r2SCAN+rVV10 gives NiSeS5F2 in P1 (remark: doubtful: it includes the strain energy of another functional's geometry) a ΔH_mix relative to NiS6F2 (P-1) and NiSe6F2 (P-1) of 2.774 meV/atom.